[r2SCAN with half a core hole] a-InGaZnO4 at a low density of 4.75 g/cm³, O atom (neighbours Ga at 1.90 Å (which has 4 O), In at 2.13 Å (5 O), In at 2.23 Å (6 O), In at 2.43 Å (6 O)), defect-free, quenched sample 8, rearranged to a lower-energy structure, broadened by 1 eV, energy axis aligned to the experimental ZnO peak (remark: not checked against measurements; a learned potential made the glass): peak absorption cross section at the oxygen K edge (1st peak out of 3) = 1.17 Mb, absolute height of the 2nd of 3 peaks in the oxygen K-edge absorption spectrum = 0.72 Mb, O K-edge XAS peak height (absolute cross section, 3rd of 3 peaks) = 0.54 Mb
[r2SCAN with half a core hole] amorphous In-Zn mixed oxide with a molar In-to-Zn ratio of 5:1, O atom (neighbours In at 2.16 Å (which has 5 O), In at 2.21 Å (6 O), In at 2.27 Å (6 O), In at 2.29 Å (6 O)), defect-free, melt-quenched sample 4, broadened by 1 eV, energy scale aligned to the experimental peak of ZnO (remark: not checked against measurements; a learned potential made the glass): peak absorption cross section at the oxygen K edge (1st peak out of 2) = 1.20 Mb, absolute height of the 2nd of 2 peaks in the oxygen K-edge absorption spectrum = 0.92 Mb
[r2SCAN with a full core hole] amorphous Ga-Zn mixed oxide with a molar Ga-to-Zn ratio of 1:5, O atom (neighbours Zn at 1.92 Å (which has 4 O), Zn at 1.94 Å (4 O), Zn at 1.99 Å (4 O), Zn at 2.03 Å (4 O)), defect-free, melt-quenched sample 6, broadened by 1 eV, energy scale aligned to the experimental peak of ZnO (remark: not checked against measurements; a learned potential made the glass): peak absorption cross section at the oxygen K edge (1st peak out of 3) = 0.99 Mb, absolute height of the 2nd of 3 peaks in the oxygen K-edge absorption spectrum = 1.11 Mb, O K-edge XAS peak height (absolute cross section, 3rd of 3 peaks) = 0.44 Mb
[LAK with a full core hole on r2SCAN geometries] Ga2O3 in the amorphous state, O atom (neighbours Ga at 1.84 Å (which has 4 O), Ga at 1.99 Å (4 O), Ga at 2.03 Å (5 O)), defect-free, melt-quenched sample 5, broadened by 1 eV, energy scale aligned to the experimental peak of ZnO (remark: not checked against measurements; a learned potential made the glass): peak absorption cross section at the oxygen K edge (1st peak out of 2) = 1.09 Mb, absolute height of the 2nd of 2 peaks in the oxygen K-edge absorption spectrum = 1.02 Mb
[LAK with a full core hole on r2SCAN geometries] amorphous In-Ga oxide (In:Ga = 1:5), O atom (neighbours Ga at 1.81 Å (which has 4 O), Ga at 1.92 Å (3 O), In at 2.12 Å (5 O); 2.17 Å from the defect) at an O vacancy (charge 0; the missing O was bonded to 4 Ga; nearest metals Ga at 1.3 Å, Ga at 1.6 Å, Ga at 2.3 Å, Ga at 2.3 Å and Ga at 3.4 Å), 1 eV broadening, energy scale calibrated to ZnO's measured peak (remark: not checked against measurements; a learned potential made the glass): peak absorption cross section at the oxygen K edge (1st peak out of 3) = 0.97 Mb, absolute height of the 2nd of 3 peaks in the oxygen K-edge absorption spectrum = 0.97 Mb, O K-edge XAS peak height (absolute cross section, 3rd of 3 peaks) = 0.30 Mb
[r2SCAN with a full core hole] amorphous In-Ga mixed oxide with a molar In-to-Ga ratio of 3:1, O atom (neighbours In at 2.14 Å (which has 5 O), In at 2.19 Å (6 O), In at 2.28 Å (6 O)), defect-free, melt-quenched sample 6, broadened by 1 eV, energy scale aligned to the experimental peak of ZnO (remark: not checked against measurements; a learned potential made the glass): peak absorption cross section at the oxygen K edge (1st peak out of 2) = 1.07 Mb, absolute height of the 2nd of 2 peaks in the oxygen K-edge absorption spectrum = 1.06 Mb
[LAK with a full core hole on r2SCAN geometries] amorphous In-Ga mixed oxide with a molar In-to-Ga ratio of 2:1, O atom (neighbours Ga at 1.80 Å (which has 4 O), Ga at 1.92 Å (5 O), In at 2.16 Å (6 O)), defect-free, melt-quenched sample 5, broadened by 1 eV, energy scale aligned to the experimental peak of ZnO (remark: not checked against measurements; a learned potential made the glass): peak absorption cross section at the oxygen K edge (1st peak out of 4) = 0.94 Mb, absolute height of the 2nd of 4 peaks in the oxygen K-edge absorption spectrum = 0.90 Mb, O K-edge XAS peak height (absolute cross section, 3rd of 4 peaks) = 0.73 Mb, photoabsorption cross-section σ at O K-edge peak 4 of 4 = 0.36 Mb
[LAK with a full core hole on r2SCAN geometries] amorphous Ga-Zn mixed oxide with a molar Ga-to-Zn ratio of 1:2, O atom (neighbours Ga at 1.92 Å (which has 5 O), Zn at 1.93 Å (4 O), Zn at 1.95 Å (4 O), Zn at 2.39 Å (5 O)), defect-free, melt-quenched sample 1, broadened by 1 eV, energy scale aligned to the experimental peak of ZnO (remark: not checked against measurements; a learned potential made the glass): peak absorption cross section at the oxygen K edge (1st peak out of 3) = 1.13 Mb, absolute height of the 2nd of 3 peaks in the oxygen K-edge absorption spectrum = 0.51 Mb, O K-edge XAS peak height (absolute cross section, 3rd of 3 peaks) = 0.43 Mb
[r2SCAN with half a core hole] amorphous Ga-Zn mixed oxide with a molar Ga-to-Zn ratio of 1:1, O atom (neighbours Ga at 1.91 Å (which has 4 O), Ga at 1.92 Å (4 O), Ga at 1.98 Å (4 O); 2.19 Å from the defect) at an O vacancy (charge +2; the missing O was bonded to 3 Ga; nearest metals Ga at 1.8 Å, Ga at 1.8 Å, Ga at 2.3 Å, Zn at 3.3 Å and Zn at 3.4 Å), broadening = 1 eV, energy calibrated to expt. ZnO peak (remark: not checked against measurements; a learned potential made the glass; includes a lasting rearrangement of the glass): peak absorption cross section at the oxygen K edge (1st peak out of 2) = 1.06 Mb, absolute height of the 2nd of 2 peaks in the oxygen K-edge absorption spectrum = 1.31 Mb
[LAK with a full core hole on r2SCAN geometries] In-Ga-Zn oxide (amorphous, 3:1:2 metal atomic ratio), O atom (neighbours Ga at 1.89 Å (which has 5 O), In at 2.14 Å (6 O), In at 2.21 Å (6 O), In at 2.37 Å (5 O)), defect-free, melt-quenched sample 7, broadened by 1 eV, energy scale aligned to the experimental peak of ZnO (remark: not checked against measurements; a learned potential made the glass): peak absorption cross section at the oxygen K edge (1st peak out of 2) = 0.98 Mb, absolute height of the 2nd of 2 peaks in the oxygen K-edge absorption spectrum = 0.81 Mb
[LAK with a full core hole on r2SCAN geometries] amorphous In-Ga mixed oxide with a molar In-to-Ga ratio of 1:2, O atom (neighbours Ga at 2.02 Å (which has 5 O), In at 2.07 Å (5 O), In at 2.11 Å (5 O), Ga at 2.20 Å (5 O); 2.73 Å from the defect) at an O vacancy (charge 0; the missing O was bonded to 2 In and 2 Ga; nearest metals Ga at 1.5 Å, In at 1.9 Å, In at 2.3 Å, Ga at 2.5 Å and Ga at 3.4 Å), broadening = 1 eV, energy calibrated to expt. ZnO peak (remark: not checked against measurements; a learned potential made the glass): peak absorption cross section at the oxygen K edge (1st peak out of 4) = 0.85 Mb, absolute height of the 2nd of 4 peaks in the oxygen K-edge absorption spectrum = 0.72 Mb, O K-edge XAS peak height (absolute cross section, 3rd of 4 peaks) = 0.82 Mb, photoabsorption cross-section σ at O K-edge peak 4 of 4 = 0.48 Mb
[r2SCAN with a full core hole] amorphous In-Zn mixed oxide with a molar In-to-Zn ratio of 1:5, O atom (neighbours Zn at 1.94 Å (which has 4 O), Zn at 1.97 Å (5 O), Zn at 2.10 Å (5 O), In at 2.12 Å (6 O)), defect-free, melt-quenched sample 2, broadened by 1 eV, energy scale aligned to the experimental peak of ZnO (remark: not checked against measurements; a learned potential made the glass): peak absorption cross section at the oxygen K edge (1st peak out of 2) = 0.93 Mb, absolute height of the 2nd of 2 peaks in the oxygen K-edge absorption spectrum = 1.03 Mb
[r2SCAN with half a core hole] In-Ga-Zn oxide (amorphous, 1:4:1 metal atomic ratio), O atom (neighbours Ga at 1.86 Å (which has 5 O), Ga at 1.89 Å (5 O), In at 2.11 Å (5 O)), defect-free, melt-quenched sample 7, broadened by 1 eV, energy scale aligned to the experimental peak of ZnO (remark: not checked against measurements; a learned potential made the glass): peak absorption cross section at the oxygen K edge (1st peak out of 2) = 1.27 Mb, absolute height of the 2nd of 2 peaks in the oxygen K-edge absorption spectrum = 0.85 Mb
[r2SCAN with a full core hole] amorphous In-Zn mixed oxide with a molar In-to-Zn ratio of 2:1, O atom (neighbours Zn at 1.90 Å (which has 4 O), In at 2.18 Å (5 O), In at 2.22 Å (6 O), In at 2.40 Å (6 O)), defect-free, melt-quenched sample 7, broadened by 1 eV, energy scale aligned to the experimental peak of ZnO (remark: not checked against measurements; a learned potential made the glass): peak absorption cross section at the oxygen K edge (1st peak out of 4) = 1.02 Mb, absolute height of the 2nd of 4 peaks in the oxygen K-edge absorption spectrum = 0.83 Mb, O K-edge XAS peak height (absolute cross section, 3rd of 4 peaks) = 0.82 Mb, photoabsorption cross-section σ at O K-edge peak 4 of 4 = 0.36 Mb
[r2SCAN with half a core hole] amorphous Ga-Zn oxide (Ga:Zn = 5:1), O atom (neighbours Ga at 1.79 Å (which has 4 O), Ga at 1.96 Å (5 O), Zn at 1.97 Å (4 O)), defect-free, quenched sample 8, 1 eV broadening, energy scale calibrated to ZnO's measured peak (remark: not checked against measurements; a learned potential made the glass): peak absorption cross section at the oxygen K edge (1st peak out of 3) = 1.26 Mb, absolute height of the 2nd of 3 peaks in the oxygen K-edge absorption spectrum = 0.88 Mb, O K-edge XAS peak height (absolute cross section, 3rd of 3 peaks) = 0.81 Mb
[r2SCAN with half a core hole] In-Ga-Zn oxide (amorphous, 2:1:2 metal atomic ratio), O atom (neighbours Ga at 1.88 Å (which has 4 O), Ga at 1.90 Å (4 O), Zn at 2.04 Å (4 O), In at 2.29 Å (5 O)), defect-free, melt-quenched sample 5, broadened by 1 eV, energy scale aligned to the experimental peak of ZnO (remark: not checked against measurements; a learned potential made the glass): peak absorption cross section at the oxygen K edge (1st peak out of 2) = 1.05 Mb, absolute height of the 2nd of 2 peaks in the oxygen K-edge absorption spectrum = 1.21 Mb